DFT results

Within GGA-PBEsol, a neutral vacancy on the Ge sublattice (VGe) (3-fold site) in Ge₂Si₃C₃Sn₂ [Cm] (supercell of 30 atoms) is found to have a mean outward shift of the defect site's first shell of neighbours of -0.590 Å and a largest shift of a host atom of 0.601 Å.
A neutral vacancy on the Ag sublattice (VAg) (6-fold site) in SrAg₄AsSb [R3m] (supercell of 28 atoms) was studied in GGA-PBEsol, where its mean outward shift of the defect site's first shell of neighbours equals -0.186 Å and its largest shift of a host atom equals 0.217 Å.
Within PBE+D3(BJ), a neutral S-on-Se antisite in W4S7Se [P3m1] (48-atom cell) is found to have a mean outward shift of the defect site's first shell of neighbours of -0.022 Å and a largest shift of a host atom of 0.022 Å.
Within GGA-PBEsol, neutral Cr on the Mn site (CrMn) in MnCr₂O₄ (manganese chromite) [I4₁md] (supercell of 28 atoms) is found to have a mean outward shift of the defect site's first shell of neighbours of -0.031 Å and a largest shift of a host atom of 0.075 Å.